Compound	Space group	System	Functional	Result
AuIrLa2Si2	Imm2, #44	-	r²SCAN+rVV10	density of states within about 0.2 eV of the Fermi level 0.604 states/eV per atom
YGaIn2N4	Pm, #6	at 6 GPa	optB88-vdW	computed band gap 0.7 eV
AlOs2Mo	Fm-3m, #225	-	MACE-MPA-0 (machine-learned potential)	lowest optical phonon at the zone centre (negative if imaginary) 59.32 cm⁻¹
BaCaTi2O6	P4/mmm	-1.5% biaxial strain in the (001) plane	LDA	computed smallest direct gap 2.070 eV
ZnSnTe2	I4/mcm, #140	-	PBEsol	volume 26 Å³ per atom
LiAgIn2Se4	I-4	-	WC	computed smallest direct gap 0.752 eV
LaInSb	I41md	-	PBE	lattice constant a 4.347 Å; lattice constant c 20.06 Å; density 6.579 g/cm³; mean distance to the nearest neighbour 3.064 Å; shortest distance from In to its first shell of neighbours 2.933 Å; longest distance from In to its first shell of neighbours 3.046 Å
Zr3HfN4	C2/m, #12	uniaxially strained by -1% along [100]	PBE	volume 12 Å³ per atom
Ga3P2As	Imm2	-	PBEsol	computed band gap 1.3 eV
PbPtTh	P-62m, #189	keeping the ThCoPb lattice	AM05	computed band gap 0.0 eV
MoS2	-	2D slab, biaxially strained in plane by +1%	LDA	work function 6.0 eV
Hf2CN	P4/mmm	-2.4% biaxial strain in the (001) plane, other dimensions held	PBEsol	mean distance to the nearest neighbour 2.220 Å; shortest distance from N to its first shell of neighbours 2.220 Å; longest distance from N to its first shell of neighbours 2.273 Å